Calculated properties

r2SCAN+rVV10 with HSE06 band edges gives Tb replacing Te in orthorhombic Te2SO7 (Pmn21) (growth conditions most conducive to defect formation) (remark: The perfect crystal gains by a distortion that a defect or a carrier set off in another calculation, so it is probably unstable at 0 K, and these numbers are for the undistorted form) a formation energy with the Fermi level at midgap of 0.18 eV.
r2SCAN with HSE06 band edges gives Al replacing Ti in baddeleyite titania (growth conditions most conducive to defect formation) a formation energy with the Fermi level at midgap of 1.02 eV.